1. strontium indium oxide (Sr3InO) (space group Pm-3m), (001) in-plane biaxial strain of +2%: HSE03 (remark: without LO-TO splitting) top optical phonon 262 cm-1
2. cesium gold manganese telluride (CsAuMnTe2) (space group Cmme): GGA-PBEsol (remark: not the ground state; without LO-TO splitting) top optical phonon 207 cm-1
3. tin titanium oxide (Sn2TiO4) (space group P42/mbc): CHGNet 0.3.0 (machine-learned potential) (remark: without LO-TO splitting) top optical phonon 493 cm-1
4. Zr8Co2NiPd intermetallic (space group P422): r²SCAN (remark: without LO-TO splitting) top optical phonon 206 cm-1
5. rhodium germanide (RhGe2) (space group I4/mcm): HSE06 (remark: without LO-TO splitting) top optical phonon 288 cm-1
6. Al5GaN4P2 (space group P3m1), at 3 GPa: r²SCAN (remark: without LO-TO splitting) top optical phonon 767 cm-1
7. cobalt hafnium niobium silicide (Co4HfNbSi4) (space group Cmmm), +0.8% uniaxial strain parallel to [100]: MACE-MPA-0 (machine-learned potential) (remark: without LO-TO splitting) top optical phonon 492 cm-1
8. BaRhAl2 (space group R-3m): GGA-PBEsol (remark: without LO-TO splitting) top optical phonon 357 cm-1
9. barium yttrium tantalum oxide (Ba2YTaO6) (space group C2/m): MACE-MPA-0 (machine-learned potential) (remark: without LO-TO splitting) top optical phonon 770 cm-1
10. AgAlS2 (space group P3m1), +1% biaxial strain in the (10-10) plane, other dimensions held: r²SCAN (remark: without LO-TO splitting) top optical phonon 436 cm-1
11. Ru2CaGeAs (space group I4mm), (100) in-plane biaxial strain of +0.5%: r²SCAN (remark: without LO-TO splitting) top optical phonon 282 cm-1
12. Mo4Ir3Pt intermetallic (space group Cmm2): PET-OMat-S (machine-learned potential) (remark: without LO-TO splitting) top optical phonon 223 cm-1
13. TiHfN2S (space group I4mm): LC-ωPBE+SOC (remark: without LO-TO splitting) top optical phonon 711 cm-1
14. gallium aluminum nitride (GaAl5N6) (space group P31m): PET-OMAD-S (machine-learned potential) (remark: without LO-TO splitting) top optical phonon 713 cm-1
15. indium scandium aluminum arsenide (In2ScAlAs4) (space group R3m): GGA-PBEsol (remark: without LO-TO splitting) top optical phonon 351 cm-1
16. RuRh3Al4 intermetallic (space group P4/mmm), in the RuCo3Al4 lattice: GGA-PBEsol (remark: without LO-TO splitting) top optical phonon 486 cm-1
17. NaGeCl3 (space group R3c), +1.5% biaxial strain in the (0001) plane: r²SCAN (remark: without LO-TO splitting) top optical phonon 310 cm-1
18. TeBr3 (space group Cm): optB88-vdW (remark: without LO-TO splitting) top optical phonon 208 cm-1
19. Zn2Cu4Si2Se5S3 (space group P1), strained +2.25% in shear between [001] and [100]: GGA-PBEsol (remark: without LO-TO splitting) top optical phonon 473 cm-1
20. calcium nickel phosphide (CaNi2P4) (space group I4/mmm): SevenNet-0 (machine-learned potential) (remark: without LO-TO splitting) top optical phonon 472 cm-1
21. Li2AgPS4 (space group I-42m), strained +4.5% in shear between [100] and [001]: GGA-PBEsol (remark: without LO-TO splitting) top optical phonon 524 cm-1
22. TiNbMoPt intermetallic (space group F-43m): BEEF-vdW (remark: without LO-TO splitting) top optical phonon 221 cm-1
23. CdSnF6 (space group P312): r2SCAN+D3(BJ) (remark: without LO-TO splitting) top optical phonon 602 cm-1
24. cadmium mercury zinc sulfide (Cd2HgZnS4) (space group P3m1): AM05 (remark: without LO-TO splitting) top optical phonon 319 cm-1
25. BaMgAlSn2 intermetallic (space group I-4m2): r²SCAN (remark: without LO-TO splitting) top optical phonon 245 cm-1
26. AlIn3Sb2As2 (space group R3m): MACE-MPA-0 (machine-learned potential) (remark: without LO-TO splitting) top optical phonon 307 cm-1
27. PdLaGeO (space group P4/nmm): MACE-MPA-0 (machine-learned potential) (remark: doubtful: it relaxed to a cell whose proportions differ from the given one's by over 8%; without LO-TO splitting) top optical phonon 371 cm-1
28. Cu2Ca2PAs (space group P-6m2): PET-OMAD-S (machine-learned potential) (remark: without LO-TO splitting) top optical phonon 266 cm-1
29. SrIr5 (space group P6/mmm): PET-OMat-S (machine-learned potential) (remark: without LO-TO splitting) top optical phonon 171 cm-1
30. Sn6SiC (space group P3m1), +1.5% biaxial strain in the (0001) plane: GFN1-xTB (tight binding) (remark: without LO-TO splitting) top optical phonon 535 cm-1
31. lanthanum iridium germanide (LaIrGe) (space group P63/mmc): GGA-PBEsol (remark: without LO-TO splitting) top optical phonon 237 cm-1
32. VIrCo (space group P63/mmc), +1.5% biaxial strain in the (0001) plane, other dimensions held: r²SCAN (remark: without LO-TO splitting) top optical phonon 274 cm-1